With DFT (r2SCAN), we obtain for Ca2TiSnO6 (Fm-3m) (remark: doubtful) an electron effective mass of 2.30 m_e.
With mBEEF, we obtain for CaSnS2 (Imma) (remark: doubtful: the gap is so narrow that the bands may be inverted) an electron effective mass of 0.08 m_e.